DFT results

crystal; symmetry; system; functional; remark; result
TiMoN2; P-3m1; -; WC; -; electronic DOS in a window of about ±0.2 eV centered on the Fermi energy 0.266 states/eV per atom
Co2HfSi2; I4/mmm; at 8 GPa; LDA (VWN); -; electronic DOS in a window of about ±0.2 eV centered on the Fermi energy 0.495 states/eV per atom
CeHf3Si4; Pm; -; PBEsol; doubtful; electronic DOS in a window of about ±0.2 eV centered on the Fermi energy 0.659 states/eV per atom
GaPb; P63/mmc; -; PBE; -; "electronic DOS in a window of about ±0.2 eV centered on the Fermi energy 0.416 states/eV per atom; avg. Fermi velocity v_F 9.619 10⁵ m/s"
BiNbS2Se2; P3m1; -; r2SCAN+rVV10; -; electronic DOS in a window of about ±0.2 eV centered on the Fermi energy 0.772 states/eV per atom
VHfCN; I-4m2; -; MS2; -; electronic DOS in a window of about ±0.2 eV centered on the Fermi energy 0.421 states/eV per atom
TiHf2Si6; C222; using the TiTa2Si6 cell parameters; AM05; -; electronic DOS in a window of about ±0.2 eV centered on the Fermi energy 0.363 states/eV per atom
CaPd2P2; I4/mmm; (001) in-plane biaxial strain of +3%; r2SCAN; -; "electronic DOS in a window of about ±0.2 eV centered on the Fermi energy 0.342 states/eV per atom; strain energy 14.02 meV per atom; ⟨σ_∥⟩ (tension positive) 4.342 GPa"
SnGe; I-4m2; -; PBEsol; -; "electronic DOS in a window of about ±0.2 eV centered on the Fermi energy 0.430 states/eV per atom; avg. Fermi velocity v_F 12.36 10⁵ m/s"
Hg2PbP2; P-4m2; -; LDA; -; "electronic DOS in a window of about ±0.2 eV centered on the Fermi energy 0.481 states/eV per atom; shear modulus (VRH average) 20.38 GPa; Hill Young's modulus E_H 56.37 GPa; C11 109.9 GPa; C12 71.21 GPa; C13 58.79 GPa"
Ni3Ag3Sn2; P-4m2; -2% biaxial strain in the (110) plane; LDA; -; "electronic DOS in a window of about ±0.2 eV centered on the Fermi energy 0.489 states/eV per atom; strain energy 2.665 meV per atom; ⟨σ_∥⟩ (tension positive) -1.179 GPa"
MoVS4; -; two-dimensional (2D) nanosheet, in-plane uniaxial ε = +2%, ⊥ shortest lattice translation; PBEsol; -; "electronic DOS in a window of about ±0.2 eV centered on the Fermi energy 0.520 states/eV per atom; strain energy 3.727 meV per atom; uniaxial membrane stress (negative in compression) 2.167 N/m"
B2 TaMo; -; -; LDA; -; "electronic DOS in a window of about ±0.2 eV centered on the Fermi energy 0.580 states/eV per atom; avg. Fermi velocity v_F 8.193 10⁵ m/s; directionally averaged bare plasma frequency 8.238 eV; product of resistivity and electron mean free path, averaged over directions 6.593 10⁻¹⁶ Ω m²"
Zn6P3As; R-3m; -; r2SCAN+D4; -; electronic DOS in a window of about ±0.2 eV centered on the Fermi energy 0.103 states/eV per atom
cobalt monosilicide; F-43m; -; PBE; -; "electronic DOS in a window of about ±0.2 eV centered on the Fermi energy 0.536 states/eV per atom; total energy with respect to the P213 structure 975.5 meV per atom"
Ba3Al2Si2; Immm; -; r2SCAN; -; electronic DOS in a window of about ±0.2 eV centered on the Fermi energy 0.444 states/eV per atom
GeMoS3; P21/m; -; PBEsol; -; electronic DOS in a window of about ±0.2 eV centered on the Fermi energy 0.158 states/eV per atom
V2MnRu; P4/mmm; -; PBEsol; -; "electronic DOS in a window of about ±0.2 eV centered on the Fermi energy 0.801 states/eV per atom; avg. Fermi velocity v_F 3.021 10⁵ m/s"
Mo3Os; Pm-3n; using the Nb3Os cell parameters; LDA; -; electronic DOS in a window of about ±0.2 eV centered on the Fermi energy 1.225 states/eV per atom
NbPtSe4; P2/m; at 2 GPa; LDA; -; electronic DOS in a window of about ±0.2 eV centered on the Fermi energy 0.640 states/eV per atom
HfTaCN; R3m; -; LDA; -; "electronic DOS in a window of about ±0.2 eV centered on the Fermi energy 0.286 states/eV per atom; avg. Fermi velocity v_F 7.974 10⁵ m/s"
HfZr2TiN4; Pmm2; +3% biaxial strain in the (001) plane; LDA; -; electronic DOS in a window of about ±0.2 eV centered on the Fermi energy 0.374 states/eV per atom
SnMoS2Se2; P3m1; (0001) in-plane biaxial strain of -1.6%; PBE+D3(BJ); -; electronic DOS in a window of about ±0.2 eV centered on the Fermi energy 0.287 states/eV per atom
TiTaNbC3; P3m1; +2.25% biaxial strain in the (10-10) plane, other dimensions held; LDA; -; "electronic DOS in a window of about ±0.2 eV centered on the Fermi energy 0.334 states/eV per atom; strain energy 24.34 meV per atom; ⟨σ_∥⟩ (tension positive) 15.72 GPa"